Calculated properties

compound, space group, theory, remark, result
Si3C2Ge, Imm2, LDA, -, density of states N(E) averaged over approximately E_F ± 0.2 eV 0.133 states/eV per atom
TiHfCN, P4/mmm, r²SCAN, -, density of states N(E) averaged over approximately E_F ± 0.2 eV 0.277 states/eV per atom; ⟨v_F⟩ 7.095 10⁵ m/s
δ-TaN, Fm-3m, vdW-DF-cx, -, density of states N(E) averaged over approximately E_F ± 0.2 eV 0.407 states/eV per atom
intermetallic Ru5Mo3, R32, LDA, doubtful, density of states N(E) averaged over approximately E_F ± 0.2 eV 0.971 states/eV per atom